Calculated properties

G₀W₀@r²SCAN, before the exciton gives triclinic Ag1 Al3 S5 (space group P1) a calculated fundamental gap from G0W0 without electron–hole interaction of 4.29 eV.
G₀W₀@r²SCAN, before the exciton gives tetragonal In2 K1 Nb1 S4 (space group I-42m) a calculated fundamental gap from G0W0 without electron–hole interaction of 2.78 eV.
G₀W₀@r²SCAN, before the exciton predicts that Rb2Ac2SeS3 (space group P3m1) has a calculated fundamental gap from G0W0 without electron–hole interaction of 4.27 eV.
G₀W₀@r²SCAN, before the exciton gives SiPN3 (space group P21) a calculated fundamental gap from G0W0 without electron–hole interaction of 6.70 eV.
G₀W₀@r²SCAN, before the exciton gives monoclinic Cl3 K1 Tc1 (space group C2/c) a calculated fundamental gap from G0W0 without electron–hole interaction of 3.66 eV.
G₀W₀@r²SCAN, before the exciton gives orthorhombic calcium carbonate (CaCO3) (space group P2_12_12_1) a calculated fundamental gap from G0W0 without electron–hole interaction of 8.81 eV.
G₀W₀@r²SCAN, before the exciton gives trigonal beryllium sulfate (BeSO4) (space group P3_121) a calculated fundamental gap from G0W0 without electron–hole interaction of 10.92 eV.
G₀W₀@r²SCAN, before the exciton predicts that monoclinic Li1 Lu1 O6 Si2 (space group C2/c) has a calculated fundamental gap from G0W0 without electron–hole interaction of 8.39 eV.
G₀W₀@r²SCAN, before the exciton gives KMgCl3 (space group Pnma) a calculated fundamental gap from G0W0 without electron–hole interaction of 8.19 eV.
G₀W₀@r²SCAN, before the exciton predicts that elpasolite dipotassium sodium hexafluoroaluminate has a calculated fundamental gap from G0W0 without electron–hole interaction of 12.34 eV.
G₀W₀@r²SCAN, before the exciton gives KNb(BO3)2 (space group R-3) a calculated fundamental gap from G0W0 without electron–hole interaction of 5.14 eV.
G₀W₀@r²SCAN, before the exciton predicts that Rb2WO4 (space group C2/m) has a calculated fundamental gap from G0W0 without electron–hole interaction of 7.38 eV.